{"compound": "(111)-oriented rock-salt MgO/CaO superlattice", "system": "2 and 2 cation planes in turn, stress-free, space group R-3m, pseudocubic axes a ≤ b ≤ c", "method": "PBEsol", "remark": "the same calculation in PBEsol on the r2SCAN+rVV10 structure missed its lab check", "ε∞ along a": 3.66, "b-axis optical permittivity": 3.66, "clamped-ion dielectric constant in the c direction": 3.66}
{"compound": "a (001) superlattice of perovskite SrTiO3 and SrZrO3", "system": "3 and 1 cation planes in turn, stress-free, space group Pc, pseudocubic axes a ≤ b", "method": "PBEsol on r2SCAN+rVV10 geometries", "remark": "this method missed its lab check; its symmetry isn't settled", "ε∞ along a": 5.58, "b-axis optical permittivity": 5.58, "clamped-ion dielectric constant in the c direction": 5.73}